Computed values

SiC (carborundum) [Imm2], gallium replacing silicon, doped at 1 in 16, biaxially strained by -3% in the (110) plane
functional: GGA-PBEsol
remark: doubtful
⟨dNN⟩ (dopant site, 4-fold coordination): 1.963 Å